DFT results

## gas-phase reaction Mo(OEt)6 → Mo(OH)(OEt)5 + C2H4
ωB97M(2)//PBE0-D3(BJ) results
remark: not checked against measurements
Δ‡H at 298 K (one step): 246.6 kJ/mol

## W(110) with adsorbed H₂Se and no other surface species or termination layer, coverage 0.88 per nm², intact
r2SCAN+rVV10 results
remark: at best metastable, as a reacted form is lower in r2SCAN+rVV10
surface deformation energy: 0.09 eV
deformation energy of the adsorbate: 0.03 eV
adsorbate-surface interaction energy E_int at the adsorbed geometry: -1.34 eV
nonlocal dispersion component of E_ads: -0.28 eV
ΔZPE of adsorption: 0.06 eV
harmonic wavenumber of the highest-frequency adsorbate mode: 2119 cm⁻¹

## the asymmetric 52.2° grain boundary (5 -11 3)/(-5 -9 7) (Σ31) in CsCl-type RuAl
r²SCAN results
remark: a lower structure may exist; without spin, though a magnetic state lies lower
radius of the largest empty sphere, measured to the nearest nucleus: 2.14 Å

## gas-phase ion-pair formation e⁻ + SiCl3(acac) → SiCl3⁺ + acac⁻ + e⁻, acac: acetylacetonato
r2SCAN-D4//ωB97X-D3(BJ) results
remark: not checked against measurements
thermochemical threshold at 0 K: 9.20 eV